First-principles data

At the DFT-PBEsol level, tetragonal Ru5Co3Ge2Si6 (space group #99) shows a formation energy of -0.52 eV per atom.

According to DFT (r2SCAN), rhombohedral La2CoRhO6 (space group #148) has a formation energy of -2.44 eV per atom.

According to DFT (r2SCAN), Cs2Ni3Te4 (space group Fmmm) (remark: doubtful: two programs disagree under PBEsol) has a formation energy of -0.58 eV per atom.

At the WC level, monoclinic Cs2PtIClBr2 (space group #6) (remark: doubtful: it includes the strain energy of another functional's geometry) shows a formation energy of -1.27 eV per atom.